Simulation summary

Ga_Si near the SiO$_2$/Al$_{0.25}$Ga$_{0.75}$N heterointerface on the polar faces, a-SiO$_2$/Al$_{0.25}$Ga$_{0.75}$N(000-1) N-face, interface 2, 5.8 Å into the a-SiO$_2$, site bonded to 4 O by HSE06 (remark: one site in one model) => net spin magnetic moment in charge state +2 1 Bohr magnetons, length of the shortest bond formed by the Ga atom, with O, charge state +2 1.744 Å, net atomic charge on the Ga atom from IAO population analysis, charge state +2 1.27 e, peak single-atom spin from Hirshfeld population analysis, on O, in the +2 charge state 0.51 Bohr magnetons
C on Si's site near the interface of SiO2 on the polar faces of 4H-SiC (model 3), 0.8 Å into the 4H-SiC from interface 1, the Si face, (0001), of 4H-SiC against SiO2, at a site bonded to 3 C + 1 O by HSE06 (remark: one site in one model) => net spin magnetic moment in charge state +1 1 Bohr magnetons, length of the shortest bond formed by the C atom, with O, charge state +1 1.335 Å, net atomic charge on the C atom from IAO population analysis, charge state +1 0.39 e, peak single-atom spin from Hirshfeld population analysis, on C, in the +1 charge state 0.57 Bohr magnetons
V_O + S near the interface of a-HfO$_2$ on a-Al$_2$O$_3$, distance from interface 1 into the amorphous Al$_2$O$_3$: 0.1 Å by HSE06 (remark: one site in one model) => net spin magnetic moment in charge state 0 0.00 Bohr magnetons, length of the shortest bond formed by the S atom, with Al, charge state 0 2.163 Å, net atomic charge on the S atom from IAO population analysis, charge state 0 -0.46 e
Ru_Mo with adjacent adsorbed H in monolayer 2H-MoS$_2$ without substrate by HSE06 (remark: such sites, shapes and spins missed their lab check) => M$_{tot}$ (spin only, q = 0) 1 Bohr magnetons, distance from Ru to the nearest S atom, charge state q = 0 2.28 Å, Bader (QTAIM) charge of the Ru atom, q = 0 0.51 e, distance from H to the nearest S atom, charge state q = 0 1.36 Å, Δz of H above the outermost atomic plane (q = 0) 1.10 Å, Bader (QTAIM) charge of the H atom, q = 0 -0.01 e
interstitial C near the interface of amorphous HfO2 on amorphous InGaZn4O7, 6.0 Å into the amorphous InGaZn4O7 from interface 2, bonded to 3 O at charge +4 by HSE06 (remark: one site in one model) => net spin magnetic moment in charge state +4 0.00 Bohr magnetons, length of the shortest bond formed by the C atom, with O, charge state +4 1.253 Å, net atomic charge on the C atom from IAO population analysis, charge state +4 0.74 e
oxygen interstitial close to the amorphous Al$_2$O$_3$/amorphous SiO$_2$ interface, host: amorphous SiO$_2$, depth from interface 2: 0.7 Å, coordination at charge +1: 1 Al + 1 Si, at charge -2: 1 Al + 1 Si by HSE06 (remark: one site in one model) => net spin magnetic moment in charge state 0 0.00 Bohr magnetons, nearest-neighbor distance of the O atom, to O, charge state 0 1.475 Å, net atomic charge on the O atom from IAO population analysis, charge state 0 -0.47 e
oxygen interstitial close to the amorphous La$_2$O$_3$/amorphous SiO$_2$ interface, inside the amorphous La$_2$O$_3$ film, 5.3 Å off interface 1, +2 state bonded to 3 lanthanum and 1 oxygen, -2 state bonded to 4 lanthanum by HSE06 (remark: one site in one model; the defect moves or rebonds away from this site) => net spin magnetic moment in charge state -2 0.00 Bohr magnetons, length of the shortest bond formed by the O atom, with La, charge state -2 2.335 Å, net atomic charge on the O atom from IAO population analysis, charge state -2 -0.73 e
N_Si near the SiO$_2$/Si(001) interface, Δz = 1.5 Å into Si from interface 2, bonded to 2 O, 2 Si by HSE06 (remark: one site in one model) => net spin magnetic moment in charge state -3 0.00 Bohr magnetons, length of the shortest bond formed by the N atom, with Si, charge state -3 1.627 Å, net atomic charge on the N atom from IAO population analysis, charge state -3 -1.10 e
nitrogen on the oxygen site near the interface of a-Al$_2$O$_3$ on a-InGa$_3$Zn$_2$O$_8$, at a depth of 1.2 Å in amorphous Al$_2$O$_3$ from interface 1, with 2 Al and 1 Ga nearest neighbors by HSE06 (remark: one site in one model) => net spin magnetic moment in charge state +5 0.00 Bohr magnetons, length of the shortest bond formed by the N atom, with O, charge state +5 1.197 Å, net atomic charge on the N atom from IAO population analysis, charge state +5 0.36 e
defect complex of N_O and H near the interface of amorphous SiO$_2$ on amorphous InGaZnO$_4$, distance from interface 1 into the amorphous InGaZnO$_4$: 3.0 Å by HSE06 (remark: one site in one model; the passivant doesn't stay bonded at the defect) => net spin magnetic moment in charge state +5 1 Bohr magnetons, peak single-atom spin from Hirshfeld population analysis, on N, in the +5 charge state 0.52 Bohr magnetons
Al vacancy near the pseudomorphic Al$_{0.25}$Ga$_{0.75}$N/GaN(0001) interface, 1.6 Å from interface 1 toward the Al$_{0.25}$Ga$_{0.75}$N interior, Ga-face ((0001)) GaN abutting Al$_{0.25}$Ga$_{0.75}$N, 4 N neighbour shell by HSE06 (remark: one site in one model) => net spin magnetic moment in charge state 0 3 Bohr magnetons, d$_{min}$(N–N) across the vacancy, q = 0 3.45 Å, peak single-atom spin from Hirshfeld population analysis, on N, in the 0 charge state 0.63 Bohr magnetons
Ge DB (three Ge back bonds) with the DB atom replaced by B near the HfO$_2$/Ge(001) interface, interface 2 (lower Ge(001) face in contact with HfO$_2$), 0.6 Å into the Ge by HSE06 (remark: one site in one model) => net spin magnetic moment in charge state 0 0.00 Bohr magnetons, length of the shortest bond formed by the B atom, with Ge, charge state 0 2.058 Å, net atomic charge on the B atom from IAO population analysis, charge state 0 -0.35 e
Ge vacancy near the interface of pseudomorphic Si$_{0.5}$Ge$_{0.5}$ on Si(001), distance from interface 1 into Si$_{0.5}$Ge$_{0.5}$ = 2.1 Å, 4 bonds to Si by HSE06 (remark: one site in one model) => net spin magnetic moment in charge state -1 1 Bohr magnetons, d$_{min}$(Si–Si) across the vacancy, q = -1 2.73 Å, peak single-atom spin from Hirshfeld population analysis, on Si, in the -1 charge state 0.22 Bohr magnetons
H interstitial near the Al$_2$O$_3$/4H-SiC(0001) interface, Al$_2$O$_3$/4H-SiC interface 2 (C face, (000-1)), 5.1 Å into the 4H-SiC, bonded to 1 C and 1 Si for q = +1, to 3 Si for q = -1 by HSE06 (remark: one site in one model) => net spin magnetic moment in charge state 0 1 Bohr magnetons, length of the shortest bond formed by the H atom, with C, charge state 0 1.085 Å, net atomic charge on the H atom from IAO population analysis, charge state 0 0.12 e, peak single-atom spin from Hirshfeld population analysis, on Si, in the 0 charge state 0.29 Bohr magnetons
In vacancy in the interfacial region between Al$_2$O$_3$ and the As-terminated In$_{0.5}$Ga$_{0.5}$As(001) substrate, depth 8.4 Å in In$_{0.5}$Ga$_{0.5}$As from interface 2, the lower (001) In$_{0.5}$Ga$_{0.5}$As face, As-terminated, in contact with Al$_2$O$_3$, bonded to 4 As by HSE06 (remark: one site in one model; the defect moves or rebonds away from this site) => net spin magnetic moment in charge state +1 0.00 Bohr magnetons, d$_{min}$(As–As) across the vacancy, q = +1 2.46 Å
oxygen interstitial close to the amorphous ZrO$_2$/amorphous SiO$_2$ interface, 0.8 Å from interface 1 in a-ZrO$_2$, bonded to 2 O for q = +2 and to 3 Zr for q = -2 by HSE06 (remark: one site in one model; the defect moves or rebonds away from this site; its depth differs with its charge) => net spin magnetic moment in charge state -2 0.00 Bohr magnetons, length of the shortest bond formed by the O atom, with Zr, charge state -2 1.958 Å, net atomic charge on the O atom from IAO population analysis, charge state -2 -0.78 e
N replacing O near the interface of a SiO$_2$ overlayer on Si$_3$N$_4$, within a-SiO$_2$, 1.4 Å beyond interface 2, first shell of 2 Si by HSE06 (remark: one site in one model) => net spin magnetic moment in charge state +1 0.00 Bohr magnetons, nearest-neighbor distance of the N atom, to N, charge state +1 1.476 Å, net atomic charge on the N atom from IAO population analysis, charge state +1 -0.72 e
an adatom of Mn on free-standing monolayer 2H-WS2 by HSE06 (remark: such sites, shapes and spins missed their lab check) => M$_{tot}$ (spin only, q = +2) 5 Bohr magnetons, distance from Mn to the nearest S atom, charge state q = +2 2.40 Å, Δz of Mn above the outermost atomic plane (q = +2) 1.50 Å, Bader (QTAIM) charge of the Mn atom, q = +2 1.29 e, M$_{tot}$ (spin only, q = +1) 6 Bohr magnetons, distance from Mn to the nearest S atom, charge state q = +1 2.64 Å
Si on Hf's site near the interface of monoclinic HfO2(001) on amorphous SiO2, 3.9 Å from interface 1 on the m-HfO$_2$ side, 7-fold O-coordinated site by HSE06 (remark: one site in one model) => net spin magnetic moment in charge state -1 1 Bohr magnetons, length of the shortest bond formed by the Si atom, with O, charge state -1 1.658 Å, net atomic charge on the Si atom from IAO population analysis, charge state -1 1.29 e, peak single-atom spin from Hirshfeld population analysis, on Si, in the -1 charge state 0.57 Bohr magnetons
O interstitial at the SiO$_2$/Si$_{0.75}$Ge$_{0.25}$(110) interface (Si$_{0.75}$Ge$_{0.25}$ strained to Si), 3.3 Å inside a-SiO$_2$ from interface 1, Si coordination number 2 (q = 0) and 2 (q = -2) by HSE06 (remark: one site in one model; its rebonding leaves an atom further out short of a bond) => net spin magnetic moment in charge state -1 1 Bohr magnetons, length of the shortest bond formed by the O atom, with Si, charge state -1 1.606 Å, net atomic charge on the O atom from IAO population analysis, charge state -1 -0.91 e, peak single-atom spin from Hirshfeld population analysis, on Si, in the -1 charge state 0.52 Bohr magnetons
V_P-H complex near the interface of coherently strained In$_{0.5}$Ga$_{0.5}$As on InP(001), 2.3 Å deep in InP, measured from interface 1 by HSE06 (remark: one site in one model) => net spin magnetic moment in charge state -1 1 Bohr magnetons, length of the shortest bond formed by the H atom, with In, charge state -1 1.831 Å, net atomic charge on the H atom from IAO population analysis, charge state -1 -0.15 e, peak single-atom spin from Hirshfeld population analysis, on In, in the -1 charge state 0.28 Bohr magnetons
a Si vacancy near the interface of HfSiO4 on Si(001), 8.6 Å into the Si from interface 1, the upper (001) face of Si against HfSiO4, at a site bonded to 4 Si by HSE06 (remark: one site in one model) => net spin magnetic moment in charge state +1 1 Bohr magnetons, d$_{min}$(Si–Si) across the vacancy, q = +1 3.72 Å, peak single-atom spin from Hirshfeld population analysis, on Si, in the +1 charge state 0.35 Bohr magnetons
an As vacancy with added O near the interface of Al2O3 on As-terminated GaAs(001), 0.7 Å into the GaAs from interface 1, the upper As-terminated (001) face of GaAs against Al2O3 by HSE06 (remark: one site in one model) => net spin magnetic moment in charge state -1 0.00 Bohr magnetons, length of the shortest bond formed by the O atom, with Al, charge state -1 1.703 Å, net atomic charge on the O atom from IAO population analysis, charge state -1 -0.97 e
Ga dangling bond (backed by three N) with added NH2 near the interface of Al2SiO5 on GaN(0001), 0.8 Å deep in GaN, interface 1, Ga-face (0001) GaN/Al$_2$SiO$_5$ by HSE06 (remark: one site in one model; the passivant also bonds to other atoms) => net spin magnetic moment in charge state +2 0.00 Bohr magnetons